Q: What does G0W0@r2SCAN, before the exciton give for cristobalite-type boron phosphate?
A: The calculated G₀W₀ quasiparticle gap (excitonic effects neglected) is 11.26 eV.

Task: estimate the G0W0@r2SCAN, before the exciton result for AlRbCl4 (Pnma).
Answer: calculated G₀W₀ quasiparticle gap (excitonic effects neglected) 8.85 eV

Task: estimate the G0W0@r2SCAN, before the exciton result for ScNaCs2H6 (Fm-3m).
Answer: calculated G₀W₀ quasiparticle gap (excitonic effects neglected) 5.80 eV

Task: estimate the G0W0@r2SCAN, before the exciton result for Cs2Pt3S4 (Fmmm).
Answer: calculated G₀W₀ quasiparticle gap (excitonic effects neglected) 2.80 eV

Q: What does G0W0@r2SCAN, before the exciton give for ordered Cs0.5Na0.5Br (P4/mmm)?
A: The calculated G₀W₀ quasiparticle gap (excitonic effects neglected) is 6.31 eV.

Task: estimate the G0W0@r2SCAN, before the exciton result for H7O17K3S4 (P1).
Answer: calculated G₀W₀ quasiparticle gap (excitonic effects neglected) 9.60 eV

Q: What does G0W0@r2SCAN, before the exciton give for ordered In0.5Al0.5Cl2 (Pnma)?
A: The calculated G₀W₀ quasiparticle gap (excitonic effects neglected) is 6.51 eV.

Task: estimate the G0W0@r2SCAN, before the exciton result for K2(H2SO4)(HSO4)2 (Fdd2).
Answer: calculated G₀W₀ quasiparticle gap (excitonic effects neglected) 9.56 eV

Q: What does G0W0@r2SCAN, before the exciton give for Ac2Rb2SeS3 (Pm)?
A: The calculated G₀W₀ quasiparticle gap (excitonic effects neglected) is 4.31 eV.

Task: estimate the G0W0@r2SCAN, before the exciton result for LuOF (R-3m).
Answer: calculated G₀W₀ quasiparticle gap (excitonic effects neglected) 7.69 eV

Q: What does G0W0@r2SCAN, before the exciton give for Al2YLuO6 (P2_1/m)?
A: The calculated G₀W₀ quasiparticle gap (excitonic effects neglected) is 8.69 eV.

Task: estimate the G0W0@r2SCAN, before the exciton result for lithium hydrogen sulfide (Ama2).
Answer: calculated G₀W₀ quasiparticle gap (excitonic effects neglected) 6.28 eV

Q: What does G0W0@r2SCAN, before the exciton give for spinel disodium tungstate?
A: The calculated G₀W₀ quasiparticle gap (excitonic effects neglected) is 7.79 eV.

Q: What does G0W0@r2SCAN, before the exciton give for NbCa7Si2N9 (P2_1/m)?
A: The calculated G₀W₀ quasiparticle gap (excitonic effects neglected) is 3.66 eV.

Task: estimate the G0W0@r2SCAN, before the exciton result for MgMoO4 (F-43m).
Answer: calculated G₀W₀ quasiparticle gap (excitonic effects neglected) 8.11 eV

Task: estimate the G0W0@r2SCAN, before the exciton result for ZnBa2B6O12 (R-3).
Answer: calculated G₀W₀ quasiparticle gap (excitonic effects neglected) 7.91 eV

Task: estimate the G0W0@r2SCAN, before the exciton result for cesium tetraiodoaluminate (I-4).
Answer: calculated G₀W₀ quasiparticle gap (excitonic effects neglected) 5.90 eV

Q: What does G0W0@r2SCAN, before the exciton give for SrB2O3F2 (P2_1/c)?
A: The calculated G₀W₀ quasiparticle gap (excitonic effects neglected) is 10.90 eV.

Task: estimate the G0W0@r2SCAN, before the exciton result for CsGeH3 (P2_1/m).
Answer: calculated G₀W₀ quasiparticle gap (excitonic effects neglected) 4.41 eV

Task: estimate the G0W0@r2SCAN, before the exciton result for CsScS4H4 (I-4).
Answer: calculated G₀W₀ quasiparticle gap (excitonic effects neglected) 5.87 eV

Task: estimate the G0W0@r2SCAN, before the exciton result for MgPH2Br (P222_1).
Answer: calculated G₀W₀ quasiparticle gap (excitonic effects neglected) 5.67 eV

Task: estimate the G0W0@r2SCAN, before the exciton result for Cs2ZrCl6 (Fm-3m).
Answer: calculated G₀W₀ quasiparticle gap (excitonic effects neglected) 6.50 eV

Task: estimate the G0W0@r2SCAN, before the exciton result for BeVO6As (P1).
Answer: calculated G₀W₀ quasiparticle gap (excitonic effects neglected) 5.92 eV

Task: estimate the G0W0@r2SCAN, before the exciton result for ZrRb2Br6 (Fm-3m).
Answer: calculated G₀W₀ quasiparticle gap (excitonic effects neglected) 5.09 eV

Q: What does G0W0@r2SCAN, before the exciton give for rubidium dititanate (R32)?
A: The calculated G₀W₀ quasiparticle gap (excitonic effects neglected) is 6.46 eV.

Task: estimate the G0W0@r2SCAN, before the exciton result for In3YCl6 (P2_1).
Answer: calculated G₀W₀ quasiparticle gap (excitonic effects neglected) 4.72 eV

Q: What does G0W0@r2SCAN, before the exciton give for TlCsCl2 (Fm-3m)?
A: The calculated G₀W₀ quasiparticle gap (excitonic effects neglected) is 6.12 eV.

Q: What does G0W0@r2SCAN, before the exciton give for AlCs3O3 (P2_1/c)?
A: The calculated G₀W₀ quasiparticle gap (excitonic effects neglected) is 4.89 eV.

Task: estimate the G0W0@r2SCAN, before the exciton result for barium amide (C2/m).
Answer: calculated G₀W₀ quasiparticle gap (excitonic effects neglected) 4.76 eV

Q: What does G0W0@r2SCAN, before the exciton give for scheelite SrWO4 (I41/a)?
A: The calculated G₀W₀ quasiparticle gap (excitonic effects neglected) is 7.08 eV.

Task: estimate the G0W0@r2SCAN, before the exciton result for rubidium peroxide (Immm).
Answer: calculated G₀W₀ quasiparticle gap (excitonic effects neglected) 4.55 eV

Task: estimate the G0W0@r2SCAN, before the exciton result for Lu2B4O12C2 (P-1).
Answer: calculated G₀W₀ quasiparticle gap (excitonic effects neglected) 6.65 eV